Formula & Space group & Case & Method & Remark & Isotropic HFCC of niobium-93 [MHz] \\
\hline
α-Al$_{2}$O$_{3}$ & - & Nb$_\text{Al}$, charge 0, spin 1, about C3 symmetry, nucleus: Nb with 6 O at 2.04 to 2.13 Å, part of the defect and with the most spin & r2SCAN on HSE06 geometries & transition-metal guests' couplings missed their lab check; much of the isotropic part may be the PAW potential's error; the PAW potential put a test molecule's isotropic part far off; the orbital term is left out, and may be large; in a test radical the isotropic part was over 25% off the all-electron value & -269 \\
diamond-cubic Ge & Fd-3m & Nb on Ge's site, at the measured lattice, charge -1, spin 1, about Td symmetry, nucleus: Nb with 4 Ge at 2.53 Å, part of the defect and with the most spin & DD-PBE0 on HSE06 geometries & transition-metal guests' couplings missed their lab check; much of the isotropic part may be the PAW potential's error; the PAW potential put a test molecule's isotropic part far off; the orbital term is left out, and may be large & -11.9 \\
monoclinic HfO2 & P21/c & N on O's site next to Nb on Hf's site, charge -1, spin 1/2, on the O site with 4 Hf at a mean 2.20 Å, about C1 symmetry, nucleus: Nb with 6 O at 2.05 to 2.26 Å and 1 N at 2.12 Å, part of the defect and with the most spin & DFT-HSE06 & transition-metal guests' couplings missed their lab check; much of the isotropic part may be the PAW potential's error; the PAW potential put a test molecule's isotropic part far off; the orbital term is left out, and may be large & -259 \\